Computed values

We ran optB88-vdW on a (11$\bar{2}$0)-oriented slab of NbSiC$_{2}$ (≈8 Å thick, Nb → Ti substitution at the outermost Nb sites) and found that its density of states at the Fermi level is 0.443 states/eV per atom.

When ordered Ta$_{0.5}$Nb$_{0.5}$Se$_{4}$(110) in #89 (12.5 Å thick film) is calculated with LDA (remark: doubtful), the density of states at the Fermi level is 0.243 states/eV per atom.

When ordered MnGa$_{0.5}$Al$_{0.5}$(110) in #47 (6.5 Å thick film) is calculated with PBE, the density of states at the Fermi level is 0.723 states/eV per atom, the DOS spin polarization near E$_{F}$ is -34.53 % and the largest on-site spin moment is 2.919 μB.

When α-SnO is calculated with PBE+D3(BJ), the density of states at the Fermi level is 0.027 states/eV per atom.

When bcc In(111) (8.8 Å thick film) is calculated with r²SCAN+SOC (remark: doubtful), the density of states at the Fermi level is 0.220 states/eV per atom.

We ran r2SCAN on delta′-Ti$_{2}$N and found that its density of states at the Fermi level is 0.410 states/eV per atom.

When SnCuO2 in Cm is calculated with LDA, the density of states at the Fermi level is 0.284 states/eV per atom.

We ran rev-vdW-DF2 on the (0001) surface of Li2AgGe in R-3m (14.4 Å film) and found that its density of states at the Fermi level is 0.149 states/eV per atom.